DFT results

rev-vdW-DF2 predicts that an adlayer of MoCp on Mo(111) (1.55 nm² cell) (remark: not checked against measurements) has a mean reaction energy per adsorbate for forming the adlayer from Mo(s), CH4(g) and H2(g), at 0.6 nm⁻² of 3.34 eV, a mean reaction energy per adsorbate for forming the adlayer from Mo(s), CH4(g) and H2(g), at 1.3 nm⁻² of 3.38 eV, a mean reaction energy per adsorbate for forming the adlayer from Mo(s), CH4(g) and H2(g), at 1.9 nm⁻² of 3.49 eV, a mean reaction energy per adsorbate for forming the adlayer from Mo(s), CH4(g) and H2(g), at 2.6 nm⁻² of 3.54 eV, a mean reaction energy per adsorbate for forming the adlayer from Mo(s), CH4(g) and H2(g), at 3.2 nm⁻² of 3.85 eV and a mean reaction energy per adsorbate for forming the adlayer from Mo(s), CH4(g) and H2(g), at 3.9 nm⁻² of 4.18 eV.
B2GP-PLYP-D3(BJ)//ωB97X-D3(BJ) predicts that the gas-phase dissociative ionization e⁻ + 2-C5F8 → C2F5⁺ + CF3CC + 2 e⁻ (parent molecule: octafluoro-2-pentyne) (remark: this method's mean absolute error is over its lab check's limit) has a thermochemical threshold at 0 K of 14.58 eV.